{"compound": "Zn4SSe3", "space_group": "Cm", "system": "-1.5% biaxial strain in the (001) plane, other dimensions held", "method": "hybrid DFT (HSE06)", "theoretical Eg^dir [eV]": 2.671}
{"compound": "strontium iridium aluminum silicide Sr2Ir2AlSi", "space_group": "P4mm", "system": "ε_biax = -4.5% in the (001) plane", "method": "DFT (PBEsol)", "lowest ω_opt(Γ) (< 0 if imaginary) [1/cm]": 100.0}